Q: What does rev-vdW-DF2 give for RuCl2(CO)3 adsorbed on Ru(0001) with a precoverage of 7.9 NH nm⁻² (A = 1.02 nm²) (remark: this method missed its lab check on clean surfaces; the layer rearranges into a higher form than its reference, and a lower one may exist)?
A: The energy of adsorption (negative = exothermic) is -3.43 eV.